Compound  Space group  Method  Result
CeIrCu  Imma, #74  DFT (r2SCAN)  largest site-resolved magnetic moment 0.75 Bohr magnetons; saturation magnetisation μ_0M_s 0.18 T; absolute spin polarisation at the Fermi level 53 %; min(E_non-FM) − EFM 9 meV per magnetic atom
BaGaGe  P63/mmc, #194  DFT (r2SCAN)  formation energy -0.65 eV atom⁻¹
Ti6IrGa  Pm-3, #200  DFT (PBEsol)  rigidity modulus 29 GPa; Young modulus 81 GPa
Ni7PdSi8  P-1, #2  DFT (PBEsol)  magnetization M 0.00 μB/atom